First-principles data

compound; space group; theory; result
IrPtSi; F-43m; PBEsol; "mass per unit volume 15.51 g/cm3; average nearest-neighbour interatomic distance 2.436 Å; unit-cell edge length a 5.625 Å; average Ir-site bond length (4 nearest neighbors) 2.436 Å"
ZrGeO4; P21; r2SCAN; "mass per unit volume 5.925 g/cm3; average nearest-neighbour interatomic distance 1.906 Å; unit-cell edge length a 4.988 Å; unit-cell edge length b 4.824 Å; cell parameter along the c axis 5.321 Å; interaxial angle β in the conventional cell 94.00 degrees"